First-principles data

r²SCAN gives La_Ca in Ca2RuIr3Si4 (space group P-4m2) (site fraction 1/8) a density of states within about 0.4 eV of the Fermi energy of 0.430 states/eV per atom.
MN12-L predicts that neutral Si_Co in TiCoSi (space group P4/nmm) (calculated in a cell of 24 atoms) has a density of states within about 0.4 eV of the Fermi energy of 0.549 states/eV per atom.
r2SCAN+SOC gives a neutral Pt vacancy in Nb6PtGe (space group Pm-3) (32-atom cell) a density of states within about 0.4 eV of the Fermi energy of 1.090 states/eV per atom.
HSEsol gives CoNi2Al4 (space group R-3m) a density of states within about 0.4 eV of the Fermi energy of 0.169 states/eV per atom.
r²SCAN gives Y3GeC (space group Pm-3m) a density of states within about 0.4 eV of the Fermi energy of 0.416 states/eV per atom, a G_Hill of 67.15 GPa, a Young's modulus (Voigt–Reuss–Hill average) of 160.5 GPa, a second-order elastic constant C11 of 200.8 GPa, a second-order elastic constant C12 of 31.19 GPa and a second-order elastic constant C44 of 57.41 GPa.
r2SCAN-L predicts that TiMnPdCd (space group Pmmm) (remark: doubtful) has a density of states within about 0.4 eV of the Fermi energy of 0.773 states/eV per atom, a spin polarisation of the electronic states near the Fermi level of -37.90 % and a highest spin magnetic moment among all atomic sites of 2.895 μ_B.
HSE06 gives Mn2Pd3Au6 (space group C2/m) a density of states within about 0.4 eV of the Fermi energy of 0.272 states/eV per atom, a spin polarisation of the electronic states near the Fermi level of -14.32 % and a highest spin magnetic moment among all atomic sites of 4.494 μ_B.
SG4 predicts that Bi2Te3-type In2Te3 (space group R-3m) has a density of states within about 0.4 eV of the Fermi energy of 0.363 states/eV per atom.
PBEsol predicts that Co substituting for Ru (site 4 of 9) in Ru9Ir5 (space group P3m1) (11.1% Co) has a density of states within about 0.4 eV of the Fermi energy of 0.922 states/eV per atom, a spin polarisation of the electronic states near the Fermi level of -1.12 % and a highest spin magnetic moment among all atomic sites of 1.389 μ_B.
PBEsol gives Fe substituting for Ga in Hf4AuGaN2 (space group P-6m2) (1 in 4) a density of states within about 0.4 eV of the Fermi energy of 0.469 states/eV per atom, a spin polarisation of the electronic states near the Fermi level of -2.70 %, a net spin magnetisation per cell of 2.264 μ_B and a highest spin magnetic moment among all atomic sites of 2.408 μ_B.
r²SCAN gives O_F (2-fold site) in AgBF5 (space group P4/n) (with 2.5% oxygen) a density of states within about 0.4 eV of the Fermi energy of 0.194 states/eV per atom.
r²SCAN gives ordered Nb2CSi0.5Sn0.5 (space group P-6m2) a density of states within about 0.4 eV of the Fermi energy of 0.452 states/eV per atom.
WC gives V2WB6 (space group P6/mmm) a density of states within about 0.4 eV of the Fermi energy of 0.456 states/eV per atom.
r²SCAN predicts that neutral H_i in NbRuPt2 (space group P4/mmm) (calculated in a cell of 32 atoms) has a density of states within about 0.4 eV of the Fermi energy of 0.547 states/eV per atom.
r²SCAN gives neutral N_i in Ca3IrSn3 (space group P-1) (calculated in a cell of 28 atoms) a density of states within about 0.4 eV of the Fermi energy of 0.413 states/eV per atom.
HSE06 predicts that Ta_Sr in Sr2Pd3 (space group C2/c) (site fraction 1/12) has a density of states within about 0.4 eV of the Fermi energy of 0.320 states/eV per atom.